Computed values

Compound & Space group & Case & Method & Result \\
\hline
matlockite-type SrFCl & #129 & +3% [100] uniaxial strain & r2SCAN & theoretical band gap 6.5 eV \\
MoAl & Cmmm & - & PBEsol & lowest optical phonon at the zone centre (negative if imaginary) 75.93 cm⁻¹ \\
NiPd$_2$CoGe$_4$ & #6 & - & LDA & shortest distance from Co to its first shell of neighbours 2.360 Å; longest distance from Co to its first shell of neighbours 2.896 Å \\
WHfC & #156 & - & PET-OMat-S (machine-learned potential) & bulk modulus 219 GPa \\